Computed values

Within PBE, CaCu5-type Cu5Gd ((0001) biaxial strain, ε∥ = +2%, ε⊥ = 0) is found to have a total density of states (TDOS) at EF of 0.659 states/eV per atom and a spin polarization ratio near the Fermi energy of 5.70 %.

rock-salt ErSb (No. 225) (under biaxial strain of -1% in the (111) plane) was studied in LDA, where its N(E) within ~0.2 eV of EF equals 8.385 states/eV per atom, its average Fermi velocity equals 0.426 10⁵ m/s, its spin polarization ratio near the Fermi energy equals -94.48 % and its max. atomic spin moment ms equals 2.521 Bohr magnetons. Experimentally, unstrained ErSb (Fm-3m) has an ordered moment of 7 μB (for Er).